Al2As2Ga2PSb in Fmm2, orthorhombic
functional: GFN1-xTB (tight binding)
volume: 23 Å³ per atom

lanthanum iron silicide (LaFeSi) in P4/nmm, tetragonal, [001] axis strained uniaxially by -1.5%
functional: PBEsol
volume: 19 Å³ per atom